Computed values

[LDA] Ag3CdNiSe4 (P-43m, No. 215), +1% uniaxial strain along [001]: electronic DOS in a window of about ±0.2 eV centered on the Fermi energy = 0.801 states/eV per atom, spin polarisation near the Fermi level = 0.24 %, maximum site-projected spin moment = 0.258 μ_B
[PBEsol] MoTe2 (molybdenum(IV) telluride), freestanding sheet, +1.5% biaxial strain in its plane: electronic DOS in a window of about ±0.2 eV centered on the Fermi energy = 0.240 states/eV per atom, total energy per atom referenced to zero strain = 5.770 meV atom⁻¹, average in-plane stress σ_2D (+ tensile, − compressive) = 1.785 N/m